First-principles data

When Se2Ta2Te (Pm) is calculated with DFT-PBEsol (remark: doubtful: the cells may differ in a second way, such as a distortion that only some of them made, so their differences needn't come from the stated change), the energy of mixing ΔE_mix (reference states: Ta2Se3 and Ta2Te3, both in space group P21/m) is 2.877 meV atom⁻¹. When SeTa2Te2 (Pm) is calculated with optB88-vdW (remark: doubtful: it includes the strain energy of another functional's geometry), the energy of mixing ΔE_mix (reference states: Ta2Se3 and Ta2Te3, both in space group P21/m) is 15.74 meV atom⁻¹.